First-principles data

According to RPBE//r²SCAN+rVV10, the reaction 1/2 H2(g) → H(surface) on 4H-SiC(0001), with one H on each top Si atom, after adsorbing 8.1 H per nm² (0.98 nm² cell) (remark: r2SCAN+rVV10 missed its lab check on metals; a rebuilt layer, which a real surface needn't reach; on the hexagonally stacked one of this polytype's two terraces) has a coverage-averaged reaction energy, 0 → this coverage of 0.14 eV and an average reaction energy from 6.1 per nm² to this coverage of -0.20 eV. According to rev-vdW-DF2//r²SCAN+rVV10, the reaction N(surface) + H2O(g) + 1/2 H2(g) → O(surface) + NH3(g) on initially bare cubic TaN(100), after replacing 7.8 N per nm² by O (0.77 nm² cell) (remark: not checked against measurements; a rebuilt layer, which a real surface needn't reach; the starting surface has a lower form) has a coverage-averaged reaction energy, 0 → this coverage of -0.84 eV and an average reaction energy from 5.2 per nm² to this coverage of -1.20 eV. According to RPBE//r²SCAN+rVV10, the reaction H(g) → H(surface) on clean Cu(111) surface after uptake of 6.1 H atoms/nm² (0.66 nm² cell) (remark: r2SCAN+rVV10 missed its lab check) has a coverage-averaged reaction energy, 0 → this coverage of -2.37 eV. According to r²SCAN+rVV10, the reaction O(surface) + 2 HCl(g) → 2 Cl(surface) + H2O(g) on initially clean a-HfO$_2$ after O → 2 Cl exchange at 5.0 O sites per nm² (1.20 nm² cell) (remark: not checked against measurements; a rebuilt layer, which a real surface needn't reach; one patch of a glass that a learned potential made) has a coverage-averaged reaction energy, 0 → this coverage of -1.45 eV and an average reaction energy from 2.5 per nm² to this coverage of -0.84 eV.